Calculated properties

Within r2SCAN (VASP), substitutional Si on the Sc sublattice at an anti-phase boundary on (111) in cubic scandium trialuminide in Pm-3m, cubic (with a 1/2[1-10] translation across the fault, measured from the value at its bulk site) (remark: not checked against measurements; the reference site may not be converged) is found to have a segregation energy at a site with 11 aluminum and 1 scandium neighbours, 1.2 Å from the fault centre of -1.030 eV, an E_seg (3.5 Å from the fault midplane, coordinated by 12 Al) of -0.273 eV, an E_seg (5.9 Å from the fault midplane, coordinated by 12 Al) of -0.078 eV and an E_seg (8.3 Å from the fault midplane, coordinated by 12 Al) of -0.093 eV.
N substituting for As at the (111) coherent twin boundary in cubic boron monoarsenide in F-43m, cubic (rotation twin, q = 0, ΔE = E(defect at twin) − E(defect in bulk)) was studied in r2SCAN (VASP) (remark: not checked against measurements), where its site energy at 1.1 Å from the fault center toward the cation face (hexagonal stacking) equals 0.099 eV, its E_site (cubic stacking, 1.7 Å from the fault midplane toward the anion face) equals 0.011 eV, its E_seg (cubic stacking, 3.8 Å from the fault midplane toward the cation face) equals 0.025 eV, its E_site (cubic stacking, 4.5 Å from the fault midplane toward the anion face) equals 0.003 eV and its E_seg (cubic stacking, 6.6 Å from the fault midplane toward the cation face) equals 0.004 eV.
Lithium interstitial at the I2 intrinsic stacking fault on the (0001) plane in hexagonal cadmium(II) selenide in P63mc, hexagonal (+1 charge state, referenced to its preferred bulk site on the energetically favored side of the polar fault) was studied in PBEsol on rescaled r2SCAN geometries (VASP) (remark: not checked against measurements; uncertain by about 0.01 eV from the potential step across the fault), where its site energy at 1.3 Å from the fault center toward the anion face, next to 4 Se equals -0.115 eV.